Simulation summary

We ran PBE0 on Hf on Al's site next to Sr on La's site in rhombohedral LaAlO3 (R-3c) and found that its pairing energy for (Hf_Al-Sr_La) (q = +2) from Hf_Al (q = +1) + Sr_La (q = +1) (isolated defects minus complex) is 0.05 eV, its pairing energy for (Hf_Al-Sr_La) (q = +1) from Hf_Al (q = +1) + Sr_La (q = 0) (isolated defects minus complex) is 0.12 eV and its pairing energy for (Hf_Al-Sr_La) (q = 0) from Hf_Al (q = +1) + Sr_La (q = -1) (isolated defects minus complex) is 0.24 eV.